When an In atom (bonded to 5 O; to 4 O without the defect; 2.52 Å from the defect) at interstitial H (charge -1; as a hydroxyl; nearest metals In at 2.5 Å, In at 2.5 Å, Zn at 2.9 Å, In at 2.9 Å and Zn at 3.0 Å) in amorphous In-Ga-Zn oxide (In:Ga:Zn = 2:1:3) is calculated with r2SCAN meta-GGA (remark: such values missed their lab check, which had only other elements; a learned potential made the glass; metals trap two of the electrons, and in HSE06 such forms are almost never as stable as charge +1; includes a lasting rearrangement of the glass), the ¹¹⁵In NQCC (C_Q) is -137 MHz and the quadrupole asymmetry parameter η is 0.47.

When an In atom (bonded to 6 O; 3.92 Å from the defect) at interstitial H (charge +1; as a hydroxyl; nearest metals In at 2.5 Å, Ga at 2.5 Å, Zn at 2.9 Å, In at 2.9 Å and In at 3.1 Å) in amorphous In-Ga-Zn-O (In:Ga:Zn = 5:1:3) is calculated with LAK on r2SCAN geometries (remark: such values missed their lab check, which had only other elements; a learned potential made the glass; includes a lasting rearrangement of the glass), the ¹¹⁵In NQCC (C_Q) is -350 MHz.

We ran r2SCAN meta-GGA on an In atom (bonded to 6 O; 3.80 Å from the defect) at an O vacancy holding one H (charge -1; as H on metal; the missing O was bonded to 1 In and 2 Ga; nearest metals In at 1.8 Å, Ga at 1.8 Å, Ga at 2.4 Å, Zn at 2.8 Å and In at 2.9 Å) in amorphous In-Ga-Zn-O (In:Ga:Zn = 2:3:1) (remark: such values missed their lab check, which had only other elements; a learned potential made the glass; metals trap two of the electrons, and in HSE06 such forms are almost never as stable as charge +1) and found that its ¹¹⁵In NQCC (C_Q) is -256 MHz and its quadrupole asymmetry parameter η is 0.36.

We ran r2SCAN meta-GGA on an In atom (neighbours O at 2.06, 2.12, 2.16, 2.29 and 2.38 Å; H at 1.87 Å; nearest metal In at 3.23 Å; 1.87 Å from the defect) at an O vacancy holding one H (charge +1; as H on metal; the missing O was bonded to 4 In; nearest metals In at 1.9 Å, In at 2.1 Å, In at 2.4 Å, In at 2.6 Å and In at 3.3 Å) in amorphous In-Zn mixed oxide with a molar In-to-Zn ratio of 2:1 (remark: such values missed their lab check, which had only other elements; a learned potential made the glass) and found that its ¹¹⁵In NQCC (C_Q) is -216 MHz and its quadrupole asymmetry parameter η is 0.43.

We ran r2SCAN meta-GGA on an In atom (with a share of the trapped electrons; neighbours O at 2.10, 2.29 and 2.31 Å; nearest metal In at 3.26 Å; 1.68 Å from the defect) at an O vacancy with one H 3.2 Å away (charge -1; as H on metal; the missing O was bonded to 1 In, 1 Ga and 1 Zn; the metals nearest to the vacant site are In at 1.7 Å, In at 2.0 Å, In at 2.3 Å, Zn at 2.3 Å and Zn at 3.7 Å) in amorphous In-Ga-Zn oxide (In:Ga:Zn = 5:1:6) (remark: such values missed their lab check, which had only other elements; a learned potential made the glass; the structure isn't a minimum in HSE06; metals trap two of the electrons, and in HSE06 such forms are almost never as stable as charge +1) and found that its ¹¹⁵In NQCC (C_Q) is -257 MHz and its quadrupole asymmetry parameter η is 0.77.

We ran r2SCAN meta-GGA on an In atom (bonded to 4 O and 1 H; to 6 O without the defect; 1.94 Å from the defect) at an O vacancy holding two H (charge +2; as one H on metal and a hydroxyl; the missing O was bonded to 2 In and 1 Ga; nearest metals In at 2.0 Å, In at 2.1 Å, Ga at 2.8 Å, Ga at 3.0 Å and Ga at 3.4 Å) in amorphous In-Ga-Zn-O (In:Ga:Zn = 3:2:1) (remark: such values missed their lab check, which had only other elements; a learned potential made the glass) and found that its ¹¹⁵In NQCC (C_Q) is 351 MHz and its quadrupole asymmetry parameter η is 0.28.

When an In atom (bonded to 5 O; 3.98 Å from the defect) at interstitial H (charge -1; as H on metal; nearest metals Zn at 1.6 Å, In at 2.0 Å, In at 2.7 Å, Ga at 3.1 Å and In at 3.4 Å) in amorphous In-Ga-Zn-O (In:Ga:Zn = 3:1:1) is calculated with LAK on r2SCAN geometries (remark: such values missed their lab check, which had only other elements; a learned potential made the glass; usually not the lowest form at this charge), the ¹¹⁵In NQCC (C_Q) is 314 MHz.

When an In atom (bonded to 4 O; 2.64 Å from the defect) at an O vacancy holding two H (charge 0; as two H on metals; the missing O was bonded to 1 In, 1 Ga and 1 Zn; nearest metals Ga at 1.7 Å, Zn at 2.0 Å, In at 2.6 Å, Zn at 3.0 Å and In at 3.6 Å) in amorphous InGaZnO4 of low density (5.24 g/cm³) is calculated with LAK on r2SCAN geometries (remark: such values missed their lab check, which had only other elements; a learned potential made the glass; includes a lasting rearrangement of the glass), the ¹¹⁵In NQCC (C_Q) is 412 MHz.

When an In atom (bonded to 6 O at 2.07 to 2.26 Å) in amorphous In-Ga mixed oxide with a molar In-to-Ga ratio of 2:1 (pristine, quenched model 7) is calculated with r2SCAN meta-GGA (remark: such values missed their lab check, which had only other elements; a learned potential made the glass; the sign means little, as η is near 1), the ¹¹⁵In NQCC (C_Q) is 143 MHz and the quadrupole asymmetry parameter η is 0.98.

We ran LAK on r2SCAN geometries on an In atom (bonded to 6 O; 2.88 Å from the defect) at interstitial H (charge +1; as a hydroxyl; nearest metals In at 2.5 Å, In at 2.5 Å, Ga at 2.5 Å, Ga at 2.5 Å and In at 2.9 Å) in amorphous In-Ga-Zn oxide (In:Ga:Zn = 2:1:1) (remark: such values missed their lab check, which had only other elements; a learned potential made the glass) and found that its ¹¹⁵In NQCC (C_Q) is 219 MHz.

When an In atom (bonded to 5 O; 2.84 Å from the defect) at interstitial H (charge +1; as a hydroxyl; nearest metals In at 2.5 Å, In at 2.6 Å, In at 2.6 Å, In at 2.8 Å and In at 3.1 Å) in amorphous In-Ga-Zn-O (In:Ga:Zn = 10:1:1) is calculated with HSE06 on r2SCAN geometries (remark: such values missed their lab check, which had only other elements; a learned potential made the glass; includes a lasting rearrangement of the glass), the ¹¹⁵In NQCC (C_Q) is 113 MHz.

When an In atom (bonded to 6 O; 3.79 Å from the defect) at an O vacancy with one H 2.1 Å away (charge -1; as H on metal; the missing O was bonded to 2 In and 1 Ga; the metals nearest to the vacant site are Ga at 1.6 Å, In at 2.0 Å, In at 2.2 Å, In at 3.7 Å and Ga at 3.7 Å) in amorphous In-Ga mixed oxide with a molar In-to-Ga ratio of 1:1 is calculated with r2SCAN meta-GGA (remark: such values missed their lab check, which had only other elements; a learned potential made the glass; it may ionize in a larger cell; metals trap two of the electrons, and in HSE06 such forms are almost never as stable as charge +1; the sign means little, as η is near 1), the ¹¹⁵In NQCC (C_Q) is -197 MHz and the quadrupole asymmetry parameter η is 0.93.

When an In atom (bonded to 6 O at 2.05 to 2.65 Å) in amorphous In-Ga mixed oxide with a molar In-to-Ga ratio of 1:5 (pristine, quenched model 5) is calculated with r2SCAN meta-GGA (remark: such values missed their lab check, which had only other elements; a learned potential made the glass), the ¹¹⁵In NQCC (C_Q) is 395 MHz and the quadrupole asymmetry parameter η is 0.20.

We ran r2SCAN meta-GGA on an In atom (bonded to 6 O; 3.85 Å from the defect) at interstitial H (charge +1; as a hydroxyl; nearest metals In at 2.4 Å, In at 2.4 Å, In at 2.8 Å, In at 2.9 Å and In at 2.9 Å) in amorphous In-Ga oxide (In:Ga = 3:1) (remark: such values missed their lab check, which had only other elements; a learned potential made the glass) and found that its ¹¹⁵In NQCC (C_Q) is -127 MHz and its quadrupole asymmetry parameter η is 0.79.

When an In atom (with a share of the trapped electrons; neighbours O at 2.19, 2.20, 2.21, 2.26 and 2.28 Å; nearest metal Zn at 2.82 Å; 6.67 Å from the defect) at interstitial H (charge -1; as a hydroxyl; nearest metals Zn at 2.7 Å, In at 2.7 Å, Zn at 2.8 Å, Zn at 3.1 Å and Zn at 3.1 Å) in amorphous In-Zn mixed oxide with a molar In-to-Zn ratio of 1:2 is calculated with HSE06 on r2SCAN geometries (remark: such values missed their lab check, which had only other elements; a learned potential made the glass; it may ionize in a larger cell; metals trap two of the electrons, and in HSE06 such forms are almost never as stable as charge +1; includes a lasting rearrangement of the glass), the ¹¹⁵In NQCC (C_Q) is -133 MHz and the quadrupole asymmetry parameter η is 0.57.

We ran LAK on r2SCAN geometries on an In atom (bonded to 5 O; 3.85 Å from the defect) at an O vacancy (charge 0; the missing O was bonded to 3 In and 1 Zn; nearest metals In at 1.8 Å, In at 2.0 Å, Zn at 2.5 Å, In at 2.7 Å and In at 3.5 Å) in amorphous In-Zn oxide (In:Zn = 1:3) (remark: such values missed their lab check, which had only other elements; a learned potential made the glass; it may ionize in a larger cell) and found that its ¹¹⁵In NQCC (C_Q) is 245 MHz.

We ran HSE06 on r2SCAN geometries on an In atom (bonded to 5 O; 3.18 Å from the defect) at interstitial H (charge -1; as H on metal; nearest metals In at 1.9 Å, In at 1.9 Å, In at 3.2 Å, In at 3.2 Å and In at 3.5 Å) in amorphous In-Zn mixed oxide with a molar In-to-Zn ratio of 5:1 (remark: such values missed their lab check, which had only other elements; a learned potential made the glass; usually not the lowest form at this charge; includes a lasting rearrangement of the glass) and found that its ¹¹⁵In NQCC (C_Q) is 203 MHz.

When an In atom (bonded to 6 O; 3.93 Å from the defect) at an O vacancy holding one H (charge -1; as H on metal; the missing O was bonded to 2 Ga; nearest metals Ga at 1.9 Å, Ga at 2.3 Å, Zn at 2.6 Å, Ga at 2.9 Å and Zn at 3.0 Å) in amorphous In-Ga-Zn-O (In:Ga:Zn = 1:4:1) is calculated with LAK on r2SCAN geometries (remark: such values missed their lab check, which had only other elements; a learned potential made the glass; metals trap two of the electrons, and in HSE06 such forms are almost never as stable as charge +1), the ¹¹⁵In NQCC (C_Q) is 96 MHz.

When an In atom (bonded to 5 O and 1 H; to 6 O without the defect; 2.25 Å from the defect) at an O vacancy holding two H (charge +2; as one H on metal and a hydroxyl; the missing O was bonded to 4 In; nearest metals In at 2.1 Å, In at 2.3 Å, In at 2.3 Å, In at 2.6 Å and Ga at 3.5 Å) in amorphous In-Ga-Zn-O (In:Ga:Zn = 3:1:2) is calculated with LAK on r2SCAN geometries (remark: such values missed their lab check, which had only other elements; a learned potential made the glass), the ¹¹⁵In NQCC (C_Q) is 133 MHz.

When an In atom (bonded to 6 O; to 4 O without the defect; 3.11 Å from the defect) at interstitial H (charge -1; as a hydroxyl; nearest metals In at 2.6 Å, In at 2.6 Å, In at 2.7 Å, Ga at 3.1 Å and In at 3.1 Å) in amorphous In-Ga-Zn oxide (In:Ga:Zn = 4:1:1) is calculated with r2SCAN meta-GGA (remark: such values missed their lab check, which had only other elements; a learned potential made the glass; metals trap two of the electrons, and in HSE06 such forms are almost never as stable as charge +1; includes a lasting rearrangement of the glass), the ¹¹⁵In NQCC (C_Q) is -259 MHz and the quadrupole asymmetry parameter η is 0.42.

When an In atom (bonded to 5 O at 2.07 to 2.26 Å) in amorphous In-Zn mixed oxide with a molar In-to-Zn ratio of 1:5 (pristine, quenched model 6) is calculated with r2SCAN meta-GGA (remark: such values missed their lab check, which had only other elements; a learned potential made the glass), the ¹¹⁵In NQCC (C_Q) is -156 MHz and the quadrupole asymmetry parameter η is 0.82.

We ran r2SCAN meta-GGA on an In atom (bonded to 5 O; to 6 O without the defect; 2.28 Å from the defect) at an O vacancy (charge +2; the missing O was bonded to 2 In and 1 Zn; nearest metals In at 2.3 Å, Zn at 2.6 Å, Zn at 2.8 Å, In at 2.9 Å and Zn at 3.2 Å) in amorphous In-Ga-Zn oxide (In:Ga:Zn = 2:1:2) (remark: such values missed their lab check, which had only other elements; a learned potential made the glass) and found that its ¹¹⁵In NQCC (C_Q) is 246 MHz and its quadrupole asymmetry parameter η is 0.54.

We ran LAK on r2SCAN geometries on an In atom (bonded to 6 O; 3.83 Å from the defect) at interstitial H (charge -1; as a hydroxyl; nearest metals In at 2.7 Å, In at 2.8 Å, In at 2.9 Å, In at 3.2 Å and In at 3.7 Å) in amorphous In2O3 (remark: such values missed their lab check, which had only other elements; a learned potential made the glass; metals trap two of the electrons, and in HSE06 such forms are almost never as stable as charge +1; the sign means little, as η is near 1) and found that its ¹¹⁵In NQCC (C_Q) is 238 MHz.

We ran r2SCAN meta-GGA on an In atom (bonded to 4 O; to 5 O without the defect; 2.41 Å from the defect) at an O vacancy holding two H (charge +2; as one H on metal and a hydroxyl; the missing O was bonded to 2 In and 1 Ga; nearest metals Ga at 1.9 Å, In at 2.3 Å, In at 2.4 Å, In at 3.4 Å and Ga at 3.5 Å) in amorphous In-Ga mixed oxide with a molar In-to-Ga ratio of 1:2 (remark: such values missed their lab check, which had only other elements; a learned potential made the glass; includes a lasting rearrangement of the glass) and found that its ¹¹⁵In NQCC (C_Q) is 436 MHz and its quadrupole asymmetry parameter η is 0.42.

When an In atom (bonded to 4 O; 3.96 Å from the defect) at an O vacancy holding two H (charge 0; as two H on metals; the missing O was bonded to 4 Zn; nearest metals Zn at 1.8 Å, Zn at 2.1 Å, Zn at 2.4 Å, Zn at 2.8 Å and Ga at 3.4 Å) in amorphous In-Ga-Zn-O (In:Ga:Zn = 1:3:6) is calculated with HSE06 on r2SCAN geometries (remark: such values missed their lab check, which had only other elements; a learned potential made the glass), the ¹¹⁵In NQCC (C_Q) is -298 MHz.